GaB2P3 (space group P21), Ge substituting for Ga, 1 in 4
functional: PBE
unit cell dimension a: 3.375 angstrom
cell length b: 5.596 angstrom
lattice constant c: 9.300 angstrom
⟨dNN⟩ (dopant site, 4-fold coordination): 2.348 angstrom
volume change per atom: 0.039 %

Nb2C (space group #164)
functional: PBE
unit cell dimension a: 3.135 angstrom
lattice constant c: 4.986 angstrom
observed: a = 3.128, c = 4.974 Å (Mo2C type, pseudohexagonal)